DFT results

Formula & Symmetry & System & Theory & Remark & Result & expt. \\
\hline
YAuSe2 & C2/m & - & GGA-PBEsol & - & lattice parameter along the a axis 7.287 Å; b 4.204 Å; c 8.071 Å; mass per unit volume 6.246 g/cc; mean NN distance 2.499 Å; lattice angle β of the conventional cell 107.4 deg & - \\
TiNbMoZn & P4mm, #99 & -3% uniaxial strain along [001], other dimensions held & GGA-PBEsol & without LO-TO splitting & top zone-centre optical mode 294 1/cm & - \\
IrPt & P4/nmm, #129 & - & HSE06 & - & DOS near EF (about ±0.2 eV) 0.756 states/eV per atom; average vF 6.250 10⁵ m/s & - \\
rutile HfO₂ & - & +2% biaxial strain in the (001) plane, other dimensions held & r²SCAN & - & mean NN distance 2.097 Å; shortest O–neighbor distance in the first coordination shell 2.097 Å; longest O–X distance (X = first-shell neighbor) 2.123 Å & - \\
D022 NbPd₃ & I4/mmm, #139 & -0.5% biaxial strain in the (110) plane & GGA-PBEsol & - & DOS near EF (about ±0.2 eV) 0.465 states/eV per atom; average vF 4.589 10⁵ m/s; E_strained − E_unstrained 0.975 meV atom⁻¹; half-trace of the in-plane stress tensor (compression negative) -2.107 GPa & - \\
Ga3In2As4Sb & Imm2 & - & PET-OMat-S (machine-learned potential) & - & lowest zone-center optical phonon frequency (negative if imaginary) 40.02 1/cm & - \\
SrSnF₆ & Fm3̄m, #225 & - & HSE06 & - & lattice parameter along the a axis 8.781 Å; mass per unit volume 3.142 g/cc; mean NN distance 2.029 Å & a = 8.594 Å (ordered ReO3 type, cubic, form listed for 953 K and below) \\
AgInTe₂ & P4̄m2, #115 & - & GGA-PBEsol & - & shear modulus (VRH average) 13.93 GPa; Hill-averaged Young's modulus 37.88 GPa; elastic tensor component C11 66.96 GPa; elastic tensor component C12 28.48 GPa; elastic tensor component C13 39.09 GPa; elastic tensor component C33 56.10 GPa & - \\